DFT results

La2NSeF (C2/m, monoclinic), at 300 K / DFT-r2SCAN / median free path ℓ of the phonons that carry heat 22 nm / median heat-carrier speed 2.0 km s⁻¹ / median heat-carrier lifetime 10 ps
Tl4GeS4 (Cc, monoclinic), valence-band holes / r2SCAN + spin-orbit coupling / highest power factor normalised by the relaxation time at room temperature 11 ×10¹⁰ W/(m K² s) / highest power factor normalised by the relaxation time at 600 K 16 ×10¹⁰ W/(m K² s) / highest power factor normalised by the relaxation time at 900 K 18 ×10¹⁰ W/(m K² s)
MgCdS2 (P-4m2) / DFT-r2SCAN / formation energy relative to the convex hull 19 meV atom⁻¹ / E_coh per atom 3.40 eV per atom / calculated density 3.47 g/cm³
ZnGeP2 (P-4m2) / DFT-r2SCAN / avg. on-site spring constant k of Zn 131 N/m / avg. on-site spring constant k of Ge 201 N/m / avg. on-site spring constant k of P 194 N/m